First-principles data

[ωB97X-D3(BJ)] gaseous TaCl4(acac)⁻, doublet, anion of: (acetylacetonato)tetrachlorotantalum: zero-point energy correction = 3.175 eV
[ωB97X-D3(BJ)] gaseous WCp2H⁺, triplet, cation of: bis(cyclopentadienyl)hydridotungsten: zero-point energy correction = 4.887 eV
[ωB97X-D3(BJ)] gaseous Pd(acac)2⁻, doublet, anion of: bis(acetylacetonato)palladium: zero-point energy correction = 6.086 eV
[ωB97X-D3(BJ)] gaseous ZnEt2, name: diethylzinc (DEZ): zero-point energy correction = 3.521 eV
[ωB97X-D3(BJ)] gaseous ReMe3⁺, quartet, cation of: trimethylrhenium: zero-point energy correction = 2.873 eV
[ωB97X-D3(BJ)] gaseous IrMeCl, name: chloro(methyl)iridium (remark: a ground state's spin is unsure): zero-point energy correction = 0.981 eV, harmonic frequency of the softest vibrational mode = 62 1/cm, highest vibrational frequency in the harmonic approximation = 3162 1/cm
[ωB97X-D3(BJ)] gaseous ZnCl⁺, singlet, cation of: zinc monochloride: zero-point energy correction = 0.029 eV, harm. freq. = 475 1/cm
[ωB97X-D3(BJ)] gaseous Co(OAc)2⁺, triplet, cation of: bis(acetato)cobalt: zero-point energy correction = 2.838 eV
[ωB97X-D3(BJ)] gaseous SiBrI3⁻, doublet, anion of: bromotriiodosilane: zero-point energy correction = 0.093 eV, harmonic frequency of the softest vibrational mode = 36 1/cm, highest vibrational frequency in the harmonic approximation = 396 1/cm
[ωB97X-D3(BJ)] gaseous VI⁻, quartet, anion of: vanadium monoiodide (remark: a ground state's spin is unsure): zero-point energy correction = 0.012 eV, harm. freq. = 194 1/cm
[ωB97X-D3(BJ)] gaseous SrMe, name: methylstrontium: zero-point energy correction = 0.883 eV, harmonic frequency of the softest vibrational mode = 355 1/cm, highest vibrational frequency in the harmonic approximation = 3041 1/cm
[ωB97X-D3(BJ)] gaseous Pd(acac)⁺, singlet, cation of: (acetylacetonato)palladium: zero-point energy correction = 3.093 eV
[ωB97X-D3(BJ)] gaseous OsS⁺, sextet, cation of: osmium monosulfide (remark: a ground state's spin is unsure): zero-point energy correction = 0.034 eV, harm. freq. = 545 1/cm
[ωB97X-D3(BJ)] gaseous ZnMeF, name: fluoro(methyl)zinc: zero-point energy correction = 1.026 eV, harmonic frequency of the softest vibrational mode = 146 1/cm, highest vibrational frequency in the harmonic approximation = 3154 1/cm
[ωB97X-D3(BJ)] gaseous GeO⁺, doublet, cation of: germanium monoxide: zero-point energy correction = 0.048 eV, harm. freq. = 772 1/cm
[ωB97X-D3(BJ)] gaseous SnMe3(SMe)⁻, doublet, anion of: (methanethiolato)trimethyltin (remark: the ion is at best metastable): zero-point energy correction = 3.918 eV